Compound; System; Theory; Remark; ⁶⁷Zn C_Q [MHz]
amorphous InGaZnO₄ (a-InGaZnO₄); Zn atom (bonded to 4 O at 1.92 to 2.02 Å), undefected host, quenched structure no. 8; HSE06 on r2SCAN geometries; "such values missed their lab check; a learned potential made the glass"; 19.0